[r2SCAN meta-GGA] ordered Ta2W0.5Mo0.5 in P4/mmm: highest phonon energy ħω_max = 30 meV
[PBEsol on HSE06 bands with spin–orbit coupling] wurtzite ZnTe in P63mc, electrons: highest phonon energy ħω_max = 26 meV
[r2SCAN meta-GGA] V2GeC in P63/mmc: highest phonon energy ħω_max = 83 meV
[PBEsol with spin–orbit coupling] ThGeSe in I4/mmm: highest phonon energy ħω_max = 24 meV